Calculated properties

With HSE06 on r2SCAN geometries, we obtain for an In atom (with a share of the trapped electrons; neighbours O at 2.17, 2.22, 2.28 and 2.42 Å; nearest metal Zn at 2.64 Å; 1.41 Å from the defect) at an O vacancy (charge 0; the missing O was bonded to 2 In and 2 Zn; nearest metals In at 1.4 Å, Zn at 2.0 Å, Zn at 2.0 Å, Zn at 3.3 Å and Ga at 3.3 Å) in a-InGaZnO4 (cooling rate 270 K/ps) (remark: such values missed their lab check, which had only other elements; a learned potential made the glass; the structure isn't a minimum in HSE06; includes a lasting rearrangement of the glass; the sign means little, as η is near 1) a quadrupole coupling C_Q of ¹¹⁵In of 182 MHz and a field-gradient asymmetry η of 0.87.